Calculated properties

We ran GGA-PBEsol on rhombohedral scandium indium gallium oxide (Sc2InGaO6) (space group R3) (ε_biax = -2.4% in the (0001) plane) and found that its theoretical E_g^dir is 3.354 eV.
When monoclinic lithium scandium niobium nitride (Li4ScNbN4) (space group P2/m) (cell parameters taken from Li4YNbN4) is calculated with GGA-PBEsol, the theoretical E_g^dir is 1.054 eV.